Relaxed structures from a DFT study of a Ga vacancy near the interface of SiO2 on the polar faces of Al0.25Ga0.75N

They can include metastable forms and reference structures, such as a clean host or a free molecule. Learned potentials proposed many of the starting structures, and made any amorphous part.

A periodic cell (Al20Ga58H6N75O73Si33, charge -3), relaxed in r2SCAN:
265
Lattice="11.4786 0 0 -0.4415 11.4701 0 0.8757 -0.6175 24.9292" pbc="T T T"
N 2.298 8.836 0.428
N 8.5 7.176 0.463
N 4.628 11.058 0.574
N 9.407 4.15 0.652
N 6.247 4.887 0.722
N 3.3 5.706 0.699
N 0.166 6.438 0.687
N 5.424 7.928 0.668
N 7.232 1.897 0.846
N 1.042 3.383 0.83
N 10.76 9.565 0.822
N 7.79 10.327 0.811
N 1.882 0.409 0.851
N 10.38 1.131 0.904
N 4.14 2.687 0.939
Ga 10.3 7.71 1.237
Ga 4.098 9.296 1.229
Ga 3.749 0.842 1.329
Ga 11.159 4.689 1.336
Ga 8.039 5.404 1.255
Ga 1.926 7.023 1.276
Ga 7.226 8.514 1.31
Al 1.055 10.06 1.295
Ga 6.798 0.082 1.363
Ga 9.017 2.389 1.409
Ga 2.793 3.965 1.433
Al 5.025 6.167 1.373
Al 9.489 10.853 1.433
Al 0.598 1.65 1.464
Ga 5.918 3.163 1.5
N 8.042 5.445 3.216
N 1.986 7.009 3.235
N 10.283 7.717 3.189
N 7.166 8.484 3.235
N 4.112 9.224 3.206
N 1.114 9.979 3.187
N 6.78 0.087 3.291
N 3.735 0.849 3.28
N 0.634 1.637 3.313
N 8.982 2.4 3.332
N 2.817 3.993 3.35
N 11.179 4.68 3.257
N 5.014 6.212 3.254
N 9.449 10.797 3.284
N 5.919 3.201 3.395
Ga 1.957 0.322 3.899
Ga 9.4 4.208 3.937
Al 6.33 4.974 3.931
Al 3.273 5.745 3.922
Ga 0.17 6.472 3.885
Ga 8.522 7.218 3.914
Al 5.434 7.981 3.876
Al 2.389 8.754 3.898
Ga 10.784 9.502 3.871
Ga 7.671 10.271 3.936
Ga 4.585 11.015 3.942
Ga 10.329 1.118 3.951
Ga 7.22 1.873 3.989
Ga 4.136 2.651 3.967
Ga 1.037 3.432 3.959
N 1.954 0.334 5.823
N 9.465 4.21 5.847
N 6.327 4.973 5.794
N 3.241 5.748 5.805
N 0.208 6.427 5.814
N 8.535 7.245 5.826
N 5.414 8.018 5.753
N 2.411 8.729 5.805
N 10.782 9.528 5.781
N 10.33 1.113 5.865
N 7.202 1.84 5.905
N 4.129 2.642 5.886
N 1.01 3.434 5.872
N 7.639 10.318 5.855
N 4.614 11 5.889
Al 1.928 6.969 6.448
Al 6.789 0.08 6.518
Ga 3.715 0.834 6.505
Ga 0.628 1.616 6.488
Ga 8.994 2.414 6.487
Ga 5.92 3.205 6.527
Ga 2.794 3.955 6.475
Al 11.191 4.693 6.465
Ga 5.033 6.247 6.517
Ga 10.312 7.739 6.495
Al 4.16 9.236 6.48
Ga 1.054 10.018 6.479
Ga 9.436 10.772 6.472
Ga 8.097 5.479 6.592
Ga 7.197 8.493 6.565
N 11.2 4.64 8.336
N 1.972 6.924 8.335
N 10.489 7.807 8.319
N 6.772 0.137 8.398
N 3.683 0.876 8.449
N 0.669 1.57 8.42
N 9.006 2.352 8.388
N 2.818 3.902 8.401
N 7.999 5.244 8.413
N 7.004 8.599 8.402
N 4.143 9.226 8.38
N 1.091 10.118 8.421
N 9.448 10.762 8.4
N 5.838 3.204 8.463
N 5.074 6.234 8.493
Ga 0.082 6.459 8.948
Ga 2.361 8.742 8.908
Ga 10.323 1.093 8.972
Ga 7.225 1.922 9.034
Al 4.119 2.662 8.958
Ga 1.031 3.388 9.049
Ga 9.395 4.195 9.025
Ga 3.306 5.677 9.033
Ga 10.776 9.472 9.042
Ga 7.657 10.212 9.008
Ga 4.593 11.02 9.028
Al 1.969 0.359 9.057
Al 6.371 4.959 9.128
Al 5.47 8.006 9.142
N 4.088 2.712 10.797
N 10.319 1.123 10.888
N 9.444 4.086 10.939
N 0.187 6.434 10.867
N 2.37 8.672 10.852
N 1.999 0.37 11.013
N 7.269 1.912 10.996
N 1.009 3.28 11.002
N 3.229 5.708 11.028
N 10.845 9.565 11.045
N 7.693 10.279 10.952
N 4.557 11.012 11.037
N 6.326 4.926 11.109
Al 1.887 6.934 11.158
N 5.37 8.067 11.16
N 8.629 7.232 11.447
Ga 9.456 10.803 11.374
Ga 3.809 0.977 11.492
Ga 11.196 4.655 11.497
Ga 6.821 0.106 11.556
Al 0.56 1.514 11.591
Al 9.033 2.376 11.587
Ga 5.837 3.089 11.562
Al 3.971 9.306 11.623
Ga 1.17 10.016 11.557
Ga 2.757 3.889 11.656
Ga 8.191 5.433 11.684
Ga 7.295 8.491 11.746
Ga 5.008 6.216 11.786
Ga 10.402 7.721 11.813
O 5.053 1.975 13.047
O 2.68 9.734 13.103
O 11.725 0.904 13.214
H 2.785 3.806 13.183
H 11.17 7.967 13.17
O 6.995 0.069 13.349
O 9.353 2.101 13.279
O 11.295 5.059 13.269
O 8.58 4.93 13.436
O 7.383 9 13.542
O 4.961 6.05 13.646
Si 10.309 1.036 14.003
O 9.08 11.03 13.982
Si 7.486 10.482 14.112
Si 9.981 5.143 14.171
Si 5.171 2.273 14.638
O 3.26 7.715 14.696
Si 2.993 9.296 14.661
O 6.334 3.42 14.797
O 4.369 10.08 14.91
Si 4.132 6.375 14.973
O 9.945 6.564 15.033
O 3.698 2.727 15.144
O 2.985 5.256 15.297
O 10.165 4.068 15.369
O 10.665 1.481 15.53
O 5.541 1.051 15.623
O 6.87 10.542 15.641
O 1.155 3.264 15.754
Si 2.689 3.764 15.839
O 1.88 9.587 15.814
O 7.672 5.615 15.914
Si 5.322 10.947 15.873
Si 11.072 2.962 16.06
Si 7.09 4.08 16.064
Si 8.891 6.691 16.222
O 5.03 6.592 16.361
O 8.612 8.293 16.504
O 10.917 9.667 16.644
O 8.121 3.025 16.741
Si 0.968 9.414 17.144
O 5.92 4.268 17.186
Si 9.46 9.411 17.324
O 3.017 3.768 17.41
O 4.792 10.568 17.356
O 10.619 3.024 17.638
O 8.632 10.779 17.624
Si 5.583 5.774 17.672
O 9.447 6.203 17.68
O 1.075 7.953 17.9
Si 9.049 2.976 18.078
O 1.43 10.55 18.235
O 6.909 6.309 18.5
Si 3.136 4.615 18.752
O 4.392 5.643 18.758
O 9.853 8.921 18.829
Si 5.336 -0.451 18.895
Si 8.45 0.047 18.945
O 8.811 1.61 18.897
O 1.823 5.548 18.942
Si 8.431 5.809 18.881
O 6.876 -0.098 19.133
O 4.478 0.916 19.117
O 8.577 4.198 19.054
Si 1.381 7.073 19.252
Si 1.668 -0.368 19.758
O 3.362 3.449 19.841
O 4.421 9.748 19.803
O 2.095 1.176 19.981
O 2.606 7.807 20.004
Si 3.574 1.867 20.088
O 8.914 6.527 20.244
O 11.577 6.892 20.247
Si 9.935 9.853 20.163
O 11.162 10.898 20.152
O 8.632 10.786 20.257
Si 3.249 9.105 20.723
O 2.102 10.246 20.811
Si 10.188 7.136 21.035
O 10.062 8.732 21.299
O 4.348 1.895 21.499
O 5.79 -0.269 22.078
O 3.641 8.653 22.234
O 10.095 6.463 22.533
Si 5.257 1.149 22.588
O 6.153 8.633 23.137
O 5.356 4.173 23.212
O 11.477 4.295 23.247
O 1.557 7.313 23.22
O 6.461 1.928 23.344
O 10.237 1.921 23.329
O 8.782 4.08 23.337
O 2.764 4.707 23.31
O 7.409 6.26 23.375
O 8.209 -0.566 23.524
O 1.563 0.872 23.463
O 4.694 6.598 23.515
O 8.749 8.34 23.531
Ga 6.022 10.369 23.534
Si 2.698 8.379 23.555
O 2.011 9.867 23.643
O 10.341 10.362 23.572
O 4.135 0.652 23.72
Ga 7.026 3.711 23.728
Ga 1.201 5.57 23.681
Si 8.963 6.756 23.666
Si 10.217 3.46 23.773
Si 4.213 5.067 23.837
Si 6.156 7.236 23.831
Ga 11.297 0.596 23.874
Si 2.724 -0.057 24.03
Si 8.874 9.866 23.978
H 1.952 2.749 24.736
H 11.586 9.037 24.731
H 8.069 1.247 24.751
H 5.098 2.109 24.856

A periodic cell (Al20Ga58H6N75O73Si33, net moment 1 μB), relaxed in r2SCAN:
265
Lattice="11.4786 0 0 -0.4415 11.4701 0 0.8757 -0.6175 24.9292" pbc="T T T"
N 8.5 7.165 0.484
N 2.297 8.83 0.452
N 4.629 11.052 0.581
N 9.407 4.148 0.689
N 6.245 4.885 0.746
N 3.295 5.71 0.723
N 0.161 6.438 0.713
N 5.426 7.924 0.683
N 7.793 10.313 0.844
N 1.883 0.403 0.869
N 10.375 1.119 0.932
N 7.229 1.893 0.864
N 4.137 2.686 0.948
N 1.033 3.387 0.85
N 10.757 9.553 0.852
Ga 10.294 7.703 1.244
Ga 4.098 9.291 1.214
Ga 6.798 0.073 1.349
Ga 3.751 0.837 1.307
Ga 8.035 5.401 1.259
Ga 1.919 7.022 1.279
Ga 7.227 8.502 1.31
Al 1.051 10.055 1.294
Ga 9.016 2.382 1.406
Ga 2.789 3.963 1.423
Ga 11.156 4.694 1.353
Al 5.023 6.165 1.374
Al 0.596 1.646 1.456
Ga 5.915 3.159 1.498
Al 9.491 10.842 1.45
N 8.041 5.45 3.248
N 10.277 7.714 3.225
N 4.113 9.219 3.215
N 1.1 9.975 3.213
N 6.781 0.08 3.299
N 3.735 0.846 3.28
N 0.631 1.639 3.317
N 8.978 2.398 3.348
N 11.176 4.691 3.299
N 5.011 6.211 3.27
N 1.971 7.005 3.268
N 7.17 8.473 3.261
N 9.455 10.783 3.324
N 5.917 3.198 3.409
N 2.814 3.987 3.354
Ga 1.956 0.326 3.871
Ga 10.33 1.12 3.929
Ga 4.13 2.646 3.943
Ga 1.039 3.429 3.942
Ga 9.392 4.204 3.927
Al 6.324 4.971 3.92
Al 3.27 5.737 3.901
Ga 0.157 6.484 3.907
Ga 8.526 7.218 3.922
Al 5.43 7.978 3.863
Al 2.391 8.755 3.879
Ga 10.783 9.483 3.897
Ga 7.665 10.264 3.919
Ga 4.581 11.012 3.917
Ga 7.215 1.865 3.97
N 1.949 0.34 5.814
N 6.326 4.968 5.808
N 3.241 5.741 5.799
N 5.417 8.014 5.769
N 2.419 8.735 5.801
N 10.327 1.113 5.863
N 7.197 1.833 5.907
N 4.122 2.642 5.883
N 1.005 3.434 5.871
N 9.444 4.21 5.865
N 0.177 6.458 5.898
N 8.535 7.244 5.885
N 10.775 9.488 5.859
N 7.628 10.303 5.869
N 4.609 11 5.886
Al 11.184 4.678 6.436
Al 1.949 6.978 6.399
Ga 1.078 10.029 6.433
Ga 9.427 10.784 6.436
Al 6.776 0.079 6.49
Ga 3.712 0.834 6.475
Ga 0.625 1.615 6.467
Ga 8.985 2.4 6.457
Ga 5.905 3.187 6.492
Ga 2.789 3.95 6.452
Ga 8.079 5.466 6.544
Ga 5.018 6.238 6.497
Ga 7.179 8.492 6.52
Al 4.157 9.245 6.453
Ga 10.273 7.736 6.604
N 11.2 4.627 8.317
N 2.013 6.946 8.292
N 6.777 0.108 8.39
N 3.695 0.881 8.434
N 0.662 1.562 8.416
N 8.99 2.377 8.379
N 5.854 3.208 8.449
N 2.814 3.903 8.393
N 7.987 5.277 8.429
N 7.008 8.576 8.42
N 4.174 9.225 8.371
N 1.138 10.129 8.395
N 9.443 10.786 8.376
N 5.064 6.228 8.499
N 10.435 7.808 8.586
Ga 0.239 6.397 8.833
Al 4.119 2.662 8.943
Ga 2.389 8.749 8.906
Al 1.989 0.379 9.045
Ga 10.316 1.109 8.974
Ga 7.215 1.912 9.02
Ga 1.041 3.368 9.037
Ga 9.422 4.179 9.009
Ga 3.301 5.66 9.032
Ga 10.853 9.638 8.977
Ga 7.677 10.251 9.002
Ga 4.58 11.029 9.023
Al 6.315 4.943 9.135
Al 5.418 7.982 9.151
Ga 10.187 7.681 10.675
N 4.068 2.705 10.784
N 0.173 6.422 10.789
N 2.344 8.664 10.846
N 10.301 1.089 10.884
N 9.432 4.082 10.921
N 7.688 10.273 10.93
N 1.982 0.359 10.999
N 7.256 1.91 10.978
N 0.983 3.284 10.991
N 3.192 5.703 11.025
N 4.534 11.006 11.026
N 6.289 4.909 11.104
N 10.808 9.537 11.05
Al 1.861 6.934 11.182
N 5.318 8.059 11.155
Ga 6.791 0.114 11.527
Ga 3.795 0.976 11.513
Ga 11.186 4.651 11.506
Ga 9.43 10.798 11.526
Al 0.549 1.511 11.569
Al 9.026 2.346 11.561
Ga 5.803 3.056 11.577
N 8.553 7.221 11.557
Ga 1.157 10.016 11.563
Ga 2.738 3.871 11.661
Ga 8.116 5.289 11.692
Ga 7.133 8.582 11.717
Al 3.921 9.323 11.653
Ga 4.957 6.194 11.813
H 8.842 7.322 12.541
O 5.053 1.96 13.035
O 2.656 9.742 13.098
O 11.723 0.906 13.186
H 2.777 3.78 13.181
O 11.324 5.2 13.224
O 6.969 0.001 13.304
O 9.348 2.13 13.252
O 8.623 5.028 13.412
O 7.447 8.955 13.495
O 4.984 6.028 13.641
O 9.085 11.029 13.791
Si 10.311 1.066 13.972
Si 7.484 10.451 14.076
Si 10.031 5.209 14.169
Si 5.193 2.276 14.64
O 3.273 7.706 14.604
Si 3.001 9.289 14.671
O 6.366 3.419 14.752
O 4.388 10.068 14.886
Si 4.129 6.366 14.966
O 9.961 6.628 15.008
O 3.725 2.735 15.136
O 10.218 4.079 15.294
O 2.978 5.247 15.253
O 10.637 1.483 15.497
O 5.584 1.035 15.585
O 6.896 10.517 15.594
O 1.171 3.228 15.706
Si 2.696 3.76 15.834
O 1.895 9.555 15.819
O 7.703 5.629 15.857
Si 5.341 10.933 15.868
Si 11.086 2.963 16.036
Si 7.107 4.098 16.035
Si 8.9 6.715 16.22
O 5.022 6.606 16.336
O 8.621 8.314 16.489
O 10.933 9.657 16.634
O 8.147 3.051 16.699
O 5.919 4.288 17.128
Si 0.978 9.399 17.165
Si 9.478 9.418 17.333
O 4.82 10.563 17.343
O 3.001 3.791 17.399
O 10.626 3.044 17.598
O 8.645 10.786 17.606
Si 5.584 5.784 17.656
O 9.46 6.206 17.659
O 1.083 7.937 17.905
Si 9.055 2.987 18.055
O 1.442 10.54 18.24
O 6.923 6.315 18.454
O 4.398 5.647 18.737
Si 3.141 4.618 18.758
O 9.867 8.926 18.832
Si 5.355 -0.461 18.898
Si 8.466 0.055 18.935
O 8.82 1.619 18.859
Si 8.439 5.816 18.867
O 8.58 4.205 19.026
O 1.831 5.545 18.969
O 6.895 -0.102 19.117
O 4.493 0.901 19.118
Si 1.386 7.071 19.272
Si 1.687 -0.368 19.767
O 3.397 3.441 19.823
O 4.444 9.732 19.796
O 2.104 1.182 19.968
O 2.608 7.815 20.017
Si 3.587 1.86 20.085
O 8.915 6.527 20.23
Si 9.946 9.855 20.173
O 8.655 10.807 20.247
O 11.188 10.878 20.173
O 11.577 6.902 20.259
Si 3.267 9.109 20.727
O 2.141 10.268 20.82
Si 10.182 7.137 21.038
O 10.034 8.729 21.309
O 4.343 1.889 21.508
O 5.803 -0.263 22.075
O 3.645 8.659 22.247
O 10.089 6.452 22.534
Si 5.257 1.149 22.593
O 6.158 8.628 23.149
O 5.353 4.172 23.24
O 1.556 7.306 23.242
O 11.481 4.281 23.284
O 2.758 4.696 23.343
O 6.455 1.926 23.368
O 10.213 1.909 23.383
O 8.787 4.094 23.381
O 7.403 6.245 23.392
O 1.558 0.874 23.501
O 4.686 6.6 23.538
Ga 6.029 10.365 23.52
O 8.216 -0.573 23.564
O 8.745 8.32 23.567
Si 2.699 8.374 23.557
O 10.351 10.339 23.61
O 4.141 0.634 23.733
Ga 7.026 3.708 23.73
Ga 1.197 5.566 23.689
Si 8.962 6.733 23.67
O 2.001 9.855 23.672
Si 10.216 3.454 23.8
Si 6.156 7.229 23.835
Ga 11.291 0.581 23.882
Si 4.208 5.068 23.851
Si 2.724 -0.066 24.037
Si 8.879 9.847 24
H 8.068 1.247 24.767
H 1.932 2.762 24.754
H 11.577 9.028 24.76
H 5.107 2.113 24.864

A periodic cell (Al20Ga58H6N75O73Si33, charge +1), relaxed in r2SCAN:
265
Lattice="11.4786 0 0 -0.4415 11.4701 0 0.8757 -0.6175 24.9292" pbc="T T T"
N 8.503 7.156 0.478
N 2.302 8.82 0.454
N 4.632 11.045 0.582
N 9.415 4.138 0.688
N 3.293 5.702 0.728
N 0.162 6.43 0.715
N 5.43 7.92 0.679
N 6.247 4.878 0.752
N 7.798 10.298 0.844
N 1.894 0.394 0.875
N 10.385 1.103 0.93
N 7.235 1.881 0.86
N 1.043 3.38 0.857
N 10.761 9.539 0.854
N 4.139 2.68 0.954
Ga 8.042 5.393 1.244
Ga 10.291 7.691 1.244
Ga 4.101 9.283 1.209
Ga 6.805 0.058 1.338
Ga 3.759 0.83 1.307
Ga 11.163 4.686 1.346
Ga 1.919 7.017 1.274
Ga 7.231 8.489 1.308
Al 1.056 10.046 1.288
Al 0.604 1.637 1.449
Ga 9.026 2.367 1.388
Ga 2.797 3.957 1.431
Al 5.021 6.166 1.362
Al 9.495 10.827 1.444
Ga 5.921 3.146 1.485
N 8.049 5.44 3.24
N 10.271 7.702 3.235
N 4.116 9.216 3.218
N 1.102 9.969 3.214
N 6.79 0.063 3.293
N 3.744 0.848 3.297
N 0.642 1.632 3.315
N 8.994 2.381 3.334
N 11.184 4.682 3.299
N 5.003 6.218 3.257
N 1.968 7.001 3.272
N 7.175 8.458 3.268
N 9.459 10.766 3.321
N 5.927 3.185 3.404
N 2.826 3.98 3.375
Ga 1.962 0.316 3.862
Ga 10.344 1.099 3.91
Ga 7.235 1.845 3.94
Ga 4.148 2.644 3.949
Ga 1.042 3.419 3.936
Ga 9.399 4.186 3.899
Al 6.316 4.976 3.861
Al 3.27 5.743 3.894
Ga 0.157 6.478 3.9
Ga 8.522 7.203 3.935
Al 5.433 7.979 3.867
Al 2.394 8.752 3.876
Ga 10.785 9.47 3.893
Ga 7.671 10.247 3.924
Ga 4.592 11.005 3.91
N 6.294 4.994 5.737
N 1.964 0.335 5.814
N 10.357 1.082 5.846
N 3.236 5.753 5.802
N 5.414 8.022 5.779
N 2.418 8.738 5.804
N 7.227 1.821 5.881
N 4.163 2.66 5.941
N 1.01 3.43 5.877
N 9.443 4.18 5.851
N 0.173 6.45 5.901
N 8.518 7.2 5.929
N 10.776 9.466 5.862
N 7.634 10.288 5.879
N 4.621 11.004 5.888
Ga 9.024 2.354 6.435
Ga 5.982 3.215 6.403
Ga 2.788 3.97 6.424
Al 11.174 4.676 6.417
Al 1.938 6.988 6.396
Ga 1.075 10.023 6.43
Ga 9.432 10.763 6.435
Al 6.79 0.077 6.484
Ga 3.727 0.827 6.451
Ga 0.639 1.604 6.458
Ga 8.037 5.395 6.453
Ga 5.011 6.257 6.481
Al 4.154 9.254 6.456
Ga 10.263 7.719 6.608
Ga 7.17 8.487 6.59
N 6.496 3.54 8.317
N 11.141 4.638 8.309
N 7.693 4.748 8.302
N 1.984 6.963 8.295
N 6.775 0.161 8.39
N 3.696 0.887 8.422
N 0.702 1.562 8.416
N 9.105 2.273 8.358
N 2.777 3.958 8.382
N 4.141 9.268 8.377
N 1.119 10.125 8.401
N 9.45 10.752 8.377
N 5.021 6.296 8.513
N 7.035 8.548 8.474
N 10.405 7.781 8.604
Ga 0.219 6.402 8.845
Ga 2.378 8.763 8.92
Ga 10.382 1.035 8.988
Ga 7.354 1.89 9.025
Al 3.856 2.622 8.974
Ga 0.978 3.378 9.03
Ga 9.408 4.048 8.994
Ga 3.265 5.718 9.047
Ga 10.842 9.609 8.985
Ga 7.673 10.218 8.998
Ga 4.601 11.049 9.034
Al 1.986 0.354 9.057
Al 5.42 8.072 9.143
Al 6.216 5.137 9.304
N 4.125 2.748 10.739
Ga 10.193 7.699 10.716
N 0.174 6.433 10.802
N 10.326 1.094 10.897
N 9.417 4.105 10.9
N 2.343 8.685 10.863
N 7.699 10.299 10.932
N 2.014 0.39 11.009
N 7.28 1.937 10.978
N 0.988 3.304 10.982
N 3.185 5.733 11.043
N 4.548 11.037 11.031
N 10.819 9.552 11.072
N 6.277 4.971 11.179
Al 1.85 6.964 11.218
N 5.309 8.095 11.177
Ga 6.811 0.129 11.526
Ga 11.18 4.668 11.506
Ga 3.831 1.01 11.551
Al 0.568 1.524 11.587
Al 9.052 2.357 11.573
Ga 5.84 3.082 11.581
N 8.554 7.239 11.592
Ga 1.166 10.043 11.602
Ga 9.436 10.808 11.559
Ga 2.739 3.91 11.653
Ga 8.131 5.314 11.736
Ga 7.132 8.613 11.717
Al 3.919 9.359 11.667
Ga 4.927 6.265 11.879
H 8.832 7.353 12.579
O 5.025 1.983 13.004
O 2.639 9.789 13.104
O 11.753 0.915 13.203
H 2.826 3.715 13.158
O 11.328 5.188 13.227
O 6.988 0.057 13.304
O 9.391 2.156 13.255
O 8.639 4.982 13.426
O 7.439 8.994 13.494
O 4.963 6.04 13.684
O 9.095 11.05 13.78
Si 10.336 1.079 13.984
Si 7.483 10.488 14.081
Si 10.043 5.202 14.188
Si 5.171 2.291 14.629
O 3.226 7.718 14.577
O 6.356 3.42 14.725
Si 2.986 9.306 14.677
O 4.397 10.049 14.869
Si 4.082 6.388 14.994
O 9.948 6.635 14.993
O 3.706 2.764 15.106
O 10.235 4.09 15.321
O 2.935 5.26 15.257
O 10.639 1.485 15.512
O 5.54 1.034 15.552
O 6.885 10.552 15.593
O 1.169 3.22 15.742
O 7.682 5.652 15.826
O 1.896 9.581 15.83
Si 2.686 3.77 15.851
Si 5.322 10.939 15.862
Si 7.089 4.121 16.013
Si 11.083 2.962 16.069
Si 8.884 6.729 16.209
O 4.965 6.64 16.362
O 8.618 8.327 16.475
O 10.931 9.665 16.628
O 8.129 3.077 16.683
O 5.89 4.317 17.088
Si 0.971 9.41 17.174
Si 9.475 9.427 17.328
O 4.784 10.578 17.33
O 3.031 3.792 17.403
O 10.599 3.038 17.619
O 9.438 6.205 17.643
O 8.643 10.796 17.597
Si 5.56 5.799 17.66
O 1.08 7.941 17.897
Si 9.02 2.994 18.053
O 1.43 10.545 18.254
O 6.907 6.329 18.437
O 8.767 1.624 18.846
Si 3.136 4.615 18.771
O 4.398 5.639 18.762
O 9.861 8.933 18.826
Si 5.332 -0.461 18.892
Si 8.447 0.053 18.925
Si 8.42 5.824 18.858
O 8.546 4.213 19.021
O 1.822 5.543 18.95
O 6.879 -0.131 19.098
O 4.485 0.907 19.124
Si 1.377 7.068 19.263
Si 1.674 -0.371 19.784
O 3.373 3.438 19.837
O 4.419 9.73 19.785
O 2.098 1.175 19.992
O 2.599 7.803 20.016
Si 3.579 1.858 20.099
O 8.902 6.534 20.218
O 11.564 6.902 20.246
Si 9.931 9.859 20.171
O 8.641 10.813 20.239
O 11.172 10.883 20.185
Si 3.253 9.1 20.725
O 2.12 10.251 20.832
Si 10.171 7.138 21.027
O 10.018 8.729 21.304
O 4.344 1.891 21.517
O 5.808 -0.263 22.069
O 3.644 8.65 22.243
O 10.083 6.445 22.521
Si 5.263 1.146 22.593
O 6.154 8.62 23.144
O 5.351 4.161 23.248
O 1.555 7.3 23.246
O 11.482 4.274 23.282
O 2.755 4.685 23.349
O 6.462 1.92 23.375
O 10.217 1.897 23.389
O 8.791 4.088 23.389
O 7.4 6.232 23.39
O 1.568 0.868 23.511
O 4.684 6.591 23.542
Ga 6.032 10.358 23.509
O 8.218 -0.583 23.571
O 8.739 8.308 23.566
Si 2.703 8.364 23.554
O 10.355 10.324 23.612
O 4.153 0.623 23.738
Ga 7.028 3.703 23.724
Ga 1.196 5.561 23.684
Si 8.96 6.722 23.661
O 2.007 9.846 23.683
Si 10.222 3.444 23.797
Si 6.156 7.221 23.829
Ga 11.299 0.566 23.873
Si 4.206 5.058 23.851
Si 2.735 -0.075 24.04
Si 8.881 9.834 23.997
H 8.071 1.234 24.763
H 1.95 2.759 24.76
H 11.582 9.009 24.761
H 5.101 2.108 24.868
